Simulation summary

formula & space group & system & theory & remark & result \\
\hline
intermetallic Ir2Ga & P2/m & point defect Pd_{Ir} (next to 6 Ga and 7 Ir), 1 out of 16 & r²SCAN+rVV10 & - & electronic density of states near the Fermi level (within about 0.4 eV) 0.499 states/eV per atom \\
zirconium titanium oxide (Zr2TiO4) & Fmmm & - & r2SCAN meta-GGA & - & calculated band gap 0.00 eV \\
intermetallic FeRhNi2 & I4/mmm & (100) surface, 5.3 Å thick film & GGA-PBEsol & - & net spin moment 1.27 μB per atom \\
BiKSSe & R3m & (11-20) surface, 4.2 Å thick film & r²SCAN+rVV10 & - & γ_surf 0.34 J/m² \\
intermetallic MnPt2Al4 & R-3m & - & PBEsol+SOC & - & net spin moment 0.28 μB per atom \\
Cs6Sn2BiSb5 & P1 & - & r2SCAN meta-GGA & - & ρ_calc 4.779 g/cm³; mean NN distance 3.335 Å; unit cell dimension a 8.811 Å; unit-cell parameter b 8.811 Å; unit-cell parameter c 9.842 Å; avg. distance from Sb to its 2 NNs 2.916 Å \\
intermetallic NbIr8 & I4/mmm & neutral point defect V_{Ir} (next to 10 Ir and 2 Nb), 27-atom supercell & MS0 & - & electronic density of states near the Fermi level (within about 0.4 eV) 0.947 states/eV per atom \\
cubic perovskite FeBaO3 & - & point defect Cr_{Fe}, 1 out of 7 & HSE06 hybrid DFT & - & electronic density of states near the Fermi level (within about 0.4 eV) 0.007 states/eV per atom; total spin moment ms of the cell 26 μ_B; highest spin magnetic moment among all atomic sites 4.007 μ_B \\
W2Se3Te & Pmm2 & neutral point defect Se_{i}, 24-atom supercell & HSE06 hybrid DFT & - & calculated widest gap in the density of states around EF 1.009 eV; calculated electronic gap between occupied and empty levels 1.009 eV \\
Sn3PtIr2Ru3Ti3 & Imm2 & - & r2SCAN meta-GGA & - & bulk elastic modulus 220 GPa \\
Ca4ZnCdN4 & Cmmm & - & HSE06@PBE & - & calculated band gap 1.38 eV \\
yttrium indium aluminum nitride (YInAl2N4) & I-4 & neutral point defect H_{i}, 40-atom cell, μi = μi(pure element) & GGA-PBEsol & - & E_form 1.07 eV \\
Si2GeSn & P2/m & (100) surface, H-capped slab of thickness 6.7 Å & HISS+SOC & - & electron affinity χ 3.62 eV \\
zirconium telluride (Zr5Te4) & I4/m & (101) surface, 10.8 Å thick film & GGA-PBEsol & - & work function 3.48 eV \\
PtTaSe3Te & Cm & 2D sheet, 1-layer & MS0 & doubtful & work function 4.28 eV \\
La3ZnIn2 & P4/mmm & (110) surface, 5.3 Å film & HSE03+SOC & - & work function 2.94 eV \\
lithium aluminum gallium selenide (Li4AlGa3Se8) & I-4m2 & - & PET-MAD-S 1.6 (machine-learned potential) & - & ΔHf -1.09 eV atom⁻¹ \\
intermetallic FeCo2Ni & P4mm & (110) surface, 7.0 Å thick film & r2SCAN meta-GGA & doubtful: it includes the strain energy of another functional's geometry & γ_surf 2.48 J/m² \\
intermetallic Ba2Ag3InAl4 & P-4m2 & neutral point defect V_{Ba}, 30-atom supercell & HSEsol & - & electronic density of states near the Fermi level (within about 0.4 eV) 0.471 states/eV per atom \\
intermetallic Ca3Cu4 & R-3 & point defect Ag_{Cu} (site 1 of 3), 1 out of 16 & HSE06 hybrid DFT & - & electronic density of states near the Fermi level (within about 0.4 eV) 0.381 states/eV per atom \\
intermetallic YRh2Zn3 & P6/mmm & point defect Li_{Zn}, 1 out of 18 & r²SCAN+SOC & - & electronic density of states near the Fermi level (within about 0.4 eV) 0.587 states/eV per atom \\
intermetallic La3Au2Ag3 & P-62m & - & GGA-PBEsol & - & electronic density of states near the Fermi level (within about 0.4 eV) 0.740 states/eV per atom \\
zirconium nickel silicide (Zr2Ni2Si3) & P21/m & point defect Hf_{Zr} (9-fold site), 1 out of 8 & BEEF-vdW & - & electronic density of states near the Fermi level (within about 0.4 eV) 0.469 states/eV per atom \\
Na4BaAs2 & R-3m & (11-20) surface, 12.5 Å film & HSE06 hybrid DFT & - & IP 3.57 eV \\
CaKSbI6 & P312 & (11-20) surface, 7.8 Å thick film & r2SCAN meta-GGA & - & γ_surf 0.16 J/m² \\
SnTaS2Se2 & P-3m1 & neutral point defect V_{Se}, 24-atom cell, μi = μi(pure element) & optB88-vdW & doubtful: it includes the strain energy of another functional's geometry & E_form 2.71 eV \\
SnHfS3Se & P3m1 & point defect P_{S} (site 4 of 6), 1 out of 18 & HISS & doubtful & calculated widest gap in the density of states around EF 1.060 eV \\
manganese tetraboride & Pnnm & (010) surface, 16.0 Å thick film & mBEEF & - & electronic density of states near the Fermi level (within about 0.2 eV) 0.134 states/eV per atom; highest spin magnetic moment among all atomic sites 1.767 μ_B \\
rubidium scandium indium chloride (RbScIn2Cl6) & R3 & neutral point defect Cl_{i}, 30-atom supercell & GGA-PBEsol & doubtful & total spin moment ms of the cell 0.109 μ_B; highest spin magnetic moment among all atomic sites 0.036 μ_B \\
calcium iridium platinum nitride (Ca2IrPtN2) & Pmmm & - & mBEEF & - & electronic density of states near the Fermi level (within about 0.4 eV) 0.307 states/eV per atom \\
ferroelectric α-dipotassium tetrabromozincate & - & neutral point defect V_{Br} (site 4 of 4), 28-atom supercell & DFT-LDA & - & total spin moment ms of the cell 1 μ_B; highest spin magnetic moment among all atomic sites 0.262 μ_B \\
InGa2Al3P6 & C2 & (100) surface, 17.6 Å film & N12-SX & - & electron affinity χ 4.03 eV \\